DFT results

triclinic C11H20N2Se3 [P1]; r2SCAN+D3(BJ) (remark: doubtful: it includes the strain energy of another functional's geometry); formation energy -0.09 eV/atom
VPt2S4Te2 [C2/m]; rev-vdW-DF2; formation energy -0.43 eV/atom
tetragonal Sn2TeO5 [P-421c]; r²SCAN; formation energy -1.10 eV/atom
trigonal Ni5CuIn9 [P31m]; r2SCAN+rVV10; formation energy -0.21 eV/atom